Calculations on LaScSi2O7 (C2) with DFT-PBEsol yield a formation energy per atom of -3.20 eV atom⁻¹.

With DFT (LDA), we obtain for Pb₂SnZn₂S₅ (lead tin zinc sulfide) (R3m) a formation energy per atom of -0.59 eV atom⁻¹.

Calculations on SrCaHfZrO₆ (F4̄3m) with DFT-PBEsol yield a formation energy per atom of -3.35 eV atom⁻¹.

With DFT-PBEsol, we obtain for a 2D form of WSSe a formation energy per atom of -0.46 eV atom⁻¹.

With DFT-PBE, we obtain for Hf4Si3Ge (Cmmm) a formation energy per atom of -0.47 eV atom⁻¹.

With DFT-r2SCAN, we obtain for ordered Mg₀.₂₅Cd₀.₇₅O (Pm3̄m) (remark: doubtful: it includes the strain energy of another functional's geometry) a formation energy per atom of -1.60 eV atom⁻¹.

Calculations on Sr2TiSnO6 (P4/mmm) with DFT-PBEsol yield a formation energy per atom of -2.75 eV atom⁻¹.

With AM05, we obtain for C40 CrSi₂ (remark: doubtful: it includes the strain energy of another functional's geometry) a formation energy per atom of -0.52 eV atom⁻¹. In the lab, it shows a formation enthalpy of -100.4 kJ/mol (C40, 298 K).

With DFT-PBE, we obtain for MgY2S4 (P-6m2) a formation energy per atom of -1.67 eV atom⁻¹.

Calculations on Au4Cl3Br (P4/mmm) with PW91 (remark: doubtful: it includes the strain energy of another functional's geometry) yield a formation energy per atom of 0.13 eV atom⁻¹.

Calculations on HfNbB₂ (hafnium niobium boride) (Pmn2₁) with DFT-PBEsol yield a formation energy per atom of -0.82 eV atom⁻¹.

With DFT-PBE, we obtain for HfSi₄C₅ (R3m) a formation energy per atom of -0.15 eV atom⁻¹.

Calculations on LaYO₃ (lanthanum yttrium oxide) (P3m1) with DFT-PBE yield a formation energy per atom of -3.43 eV atom⁻¹.

With optB88-vdW, we obtain for YHf₂V intermetallic (Pmm2) (remark: doubtful: it includes the strain energy of another functional's geometry) a formation energy per atom of 0.30 eV atom⁻¹.

With PET-MAD-S 1.6 (machine-learned potential), we obtain for ZnAg2Sn (Fm-3m) a formation energy per atom of 0.14 eV atom⁻¹.

With PET-OMAD-S (machine-learned potential), we obtain for AgBiAsI (Pmc2₁) (remark: doubtful: it relaxed to a cell whose proportions differ from the given one's by over 8%) a formation energy per atom of 0.17 eV atom⁻¹.